Calculated properties

According to HSE06 hybrid DFT, an interstitial Si atom in ferroelectric orthorhombic HfO2 (remark: the guest may have taken a host atom's site) has a distance from the Si atom to its nearest neighbour, Hf (charge -4) of 2.45 Å.